Simulation summary

PBE+D3(BJ) predicts that a 2D sheet of Sn<sub>4</sub>SeS<sub>3</sub>Te<sub>4</sub> has a DOS within ~0.4 eV of E<sub>F</sub> of 0.276 states/eV per atom and a mixing energy relative to isostructural SnSeTe and SnSTe sheets of 1.423 meV per atom.
Experiment gives PbTe (Fm-3m) an electronic permittivity of 33 (cubic) and a refractive index of 5.66 (at 10000 nm, 300 K). DFT-PBE predicts that altaite (PbTe) (remark: doubtful) has a one-third of the trace of the high-frequency dielectric tensor of 26.10 and a n<sub>∞</sub> (orientational average) of 5.109.